First-principles data

GaIn₃S₄ (P3m1) was studied in PBE+D3(BJ) (remark: doubtful), where its average high-frequency dielectric constant equals 6.936 and its orientationally averaged refractive index in the long-wavelength limit equals 2.634.
Neutral palladium on the tin site in half-Heusler SnPdHf (F-43m) (24-atom cell, from the pure elements) was studied in PET-OMat-S (machine-learned potential), where its defect formation energy equals 1.73 eV.
An atomically thin sheet of BiSbSeTe₂ was studied in DFT-PBE (remark: doubtful), where its ionization potential equals 5.10 eV.
The (11-20) face of AlGaNAs (P3m1) (5.4 Å film) was studied in DFT (r2SCAN), where its calculated smallest direct gap equals 1.075 eV.
Within PBE+D3, an atomically thin sheet of Sb₈Te₇S₅ is found to have an electron effective mass m* of 0.15 m_e.
A neutral vacancy on the oxygen sublattice in rutile-type IrO₂ (24-atom cell, Ir-rich) was studied in MACE-MPA-0 (machine-learned potential), where its defect formation energy equals 2.46 eV.
Within DFT-PBE, lead on the indium site in Al₂GaInP₄ (P-42m) (1 in 4) is found to have a lattice parameter a of 5.644 Å, a cell length c of 5.627 Å, a doped-site bond distance d_avg, averaged over the 4 nearest neighbours of 2.689 Å and a relative change in volume per atom of 1.271 %.
A neutral S-on-Pt antisite in a sheet of PtS2 (under +2% of biaxial strain in its plane, 36-atom cell) was studied in DFT-PBEsol, where its vertical height h between the lowest and highest atoms equals 2.465 Å, its average displacement of first-nearest-neighbor atoms away from the defect site equals 0.071 Å and its largest displacement magnitude among host-lattice atoms equals 0.075 Å.
A sheet of CoNiO4 (P2/m) (3 layers) was studied in DFT (LDA), where its DOS within ~0.2 eV of EF equals 0.542 states/eV per atom, its near-EF spin polarization equals -65.33 % and its largest atomic spin magnetic moment equals 0.731 μ_B.
The (0 0 1) face of HgSb₄ (P2₁/c) (19.1 Å film) was studied in DFT-PBEsol (remark: doubtful: it includes the strain energy of another functional's geometry), where its surface energy σ equals 0.51 J/m2.
BiSnSbTe₄ (C2/m) was studied in rev-vdW-DF2, where its lattice parameter a equals 27.83 Å, its lattice parameter b equals 4.407 Å, its cell length c equals 7.645 Å, its mass density equals 6.830 g cm⁻³, its average nearest-neighbor distance equals 3.084 Å and its ∠(a, c) of the conventional cell equals 95.36 deg.
Within PBE+D3(BJ), a sheet of In2Sb2Se3Te3 (Cm) (1 layer) is found to have an average nearest-neighbor distance of 2.822 Å, a vertical height h between the lowest and highest atoms of 7.134 Å, a lattice parameter a of 4.125 Å and a lattice parameter b of 7.029 Å.
Within DFT (r2SCAN), Sr2ZrTiO6 (I4/m) is found to have a ΔEf of -3.51 eV/atom.
Within DFT-PBEsol, the (0 1 0) face of Al₃P₂As (Imm2) (5.9 Å film) is found to have an electron affinity of 5.23 eV.
Within DFT-PBE, SnGe2SiO8 (C2) is found to have a mean atomic volume of 16.4 Å^3/atom.
Within DFT-PBEsol, a neutral C vacancy in Sc2CS (R3m) (28-atom cell) is found to have an average displacement of first-nearest-neighbor atoms away from the defect site of 0.140 Å and a largest displacement magnitude among host-lattice atoms of 0.195 Å.